Simulation summary

With HSE06, we obtain for interstitial H near the interface of SiO2 on relaxed Si0.25Ge0.75(001) (0.6 Å into the Si0.25Ge0.75 from interface 2, bonded to 2 Si at charge +1, bonded to 1 Si at charge -1) (remark: one site in one model; its rebonding leaves an atom further out short of a bond; this method missed its lab check) a transition level above valence band of Si0.25Ge0.75 (+1/-1) of 0.26 eV, a transition level below conduction band of Si0.25Ge0.75 (+1/-1) of 0.58 eV, a transition level above valence band of amorphous SiO2 (+1/-1) of 4.64 eV and a transition level below conduction band of amorphous SiO2 (+1/-1) of 2.84 eV.